{"formula": "4H-silicon carbide", "case": "O interstitial next to the N interstitial (O_i–N_i), 4H polytype, charge +2, spin 1/2, about Cs symmetry, nucleus: Si with 4 C at 1.85 to 1.90 Å, 2.77 Å from the atom with the most spin, mean of 2 alike", "xc": "hybrid DFT (HSE06)", "remark": "the isotropic part lacks core polarization", "smallest-magnitude principal value of the ²⁹Si hyperfine tensor [MHz]": -44.1, "²⁹Si principal hyperfine coupling constant (intermediate in magnitude) [MHz]": -44.4, "²⁹Si principal hyperfine coupling constant of largest magnitude [MHz]": -68.5}
{"formula": "silicon (Si)", "case": "O interstitial next to a substitutional Zn dopant (O_i–Zn_Si), charge -1, spin 1/2, about Cs symmetry, nucleus: Si with 4 Si at 2.35 to 2.36 Å, 7.27 Å from the atom with the most spin", "xc": "hybrid DFT (HSE06)", "remark": "the isotropic part lacks core polarization", "smallest-magnitude principal value of the ²⁹Si hyperfine tensor [MHz]": -30.0, "²⁹Si principal hyperfine coupling constant (intermediate in magnitude) [MHz]": -31.4, "²⁹Si principal hyperfine coupling constant of largest magnitude [MHz]": -41.7}